At the r2SCAN level, EuAg2SnS4 in I222 shows a field gradient Vzz (Sn) of 0.62 ×10²¹ V/m², a field gradient's asymmetry (Sn) of 0.16, a field gradient Vzz (S) of 11.0 ×10²¹ V/m², a field gradient's asymmetry (S) of 0.61, a quadrupole coupling size (S) of 18.5 MHz and a highest NQR line (S) of 9.83 MHz.